{"formula": "MgZnSe2", "sg": "P-4m2, No. 115", "case": "substitutional Nb on the Mg site, an ordered alloy", "xc": "HSE06", "distance from the Nb atom to its nearest neighbour, Se (charge +3) [Å]": 2.41, "displacement of the Nb atom from the lattice site (charge +3) [Å]": 0.01, "distance from the Nb atom to its nearest neighbour, Se (charge +2) [Å]": 2.46, "displacement of the Nb atom from the lattice site (charge +2) [Å]": 0.01}